Formula  System  Functional  ¹¹⁵In nuclear quadrupole coupling constant [MHz]  net spin within the atom's Voronoi cell [electrons]
bixbyite In2O3  iron at the indium position, charge +1, spin 2, on the In site with 6 O at a mean 2.19 Å, about C2 symmetry, nucleus: In with 6 O at 2.17 to 2.21 Å, 3.36 Å from the atom with the most spin, mean of 2 alike  DD-PBE0 on HSE06 geometries  167  0.003